Calculated properties

formula & case & functional & remark & result \\
\hline
breakdown of CH$_{2}$C(CH)O already adsorbed on copper (111) into CHCO* and CH$_{2}$* & - & RPBE//rev-vdW-DF2 & not checked against measurements & reaction energy (each species adsorbed separately) 0.17 eV \\
amorphous In-Ga-Zn-O (In:Ga:Zn = 2:3:1) & O atom (bonded to 3 In; 3.58 Å from the defect) at interstitial H (charge -1; as a hydroxyl; nearest metals Ga at 2.4 Å, In at 2.6 Å, Ga at 2.6 Å, In at 3.0 Å and Zn at 3.1 Å) & LAK on r²SCAN geometries & such values missed their lab check; a learned potential made the glass; metals trap two of the electrons, and in HSE06 such forms are almost never as stable as charge +1 & quadrupole coupling C_Q of ¹⁷O 3.18 MHz \\
dissociation of adsorbed (CH$_{3}$)$_{3}$CNH$_{2}$ into adsorbed (CH$_{3}$)$_{3}$CNH and H on Mo(111) & - & harmonic transition-state theory on rev-vdW-DF2 & this method missed its lab check on barriers & log10 of the forward rate constant in s⁻¹ (200 °C) 6.6; log10 of the forward rate constant in s⁻¹ (300 °C) 7.6; log10 of the forward rate constant in s⁻¹ (400 °C) 8.3; log10 of the backward rate constant in s⁻¹ (300 °C, per site at unit coverages) 0.0; log10 of the reaction probability per collision from the gas (300 °C) 0.0 \\
gaseous SeMe(SMe) & name: (methanethiolato)(methyl)selenium & r²SCAN-D4//ωB97X-D3(BJ) & not checked against measurements & vertical ionization energy 8.45 eV; adiabatic ionization energy 7.67 eV; adiabatic electron affinity 0.50 eV; anion vertical detachment energy 1.73 eV \\
isolated slab with 6 metal-atom layers built from bulk P42/nmc HfO$_{2}$ in the (110) orientation & indexed on a 3.6 × 3.6 × 5.2 Å cell, with 1 × (O added as a peroxide) on each face per 26 Å² cell & HSE06 on r²SCAN+rVV10 geometries & not checked against measurements & energy of the crystal that it was cut from relative to the bulk monoclinic (P21/c) phase 154.7 meV per cation \\
Ru/Si-terminated CsCl-structured RuSi(110) with adsorbed cyclo[CH$_{2}$CH$_{2}$CH$_{2}$CH$_{2}$CHCH] & - & rev-vdW-DF2 & - & shortest bond from adsorbate C to surface Ru 2.34 Å; longest C-C bond length within the adsorbate 1.53 Å \\
the aqueous cleavage of the Si-O bond of Si(CH3)(OH)2-OSiH3 (a cluster model of a low-k organosilicate) by water (helped by NH4⁺) & 3 further explicit waters, etchant at 1 mol/L, associative path & r²SCAN-D4/SMD//B3LYP-D4 & this method missed its lab check; the change with temperature is unreliable & log10 of the Eyring rate per bond in s⁻¹ (80 °C, 1 mol/L of etchant) -3.0 \\
MoI* → Mo* + I* on Si-terminated tetragonal MoSi$_{2}$(112) & - & r²SCAN+rVV10//rev-vdW-DF2 & the same calculation in rev-vdW-DF2 missed its lab check & activation barrier from the adsorbed reactant 0.85 eV \\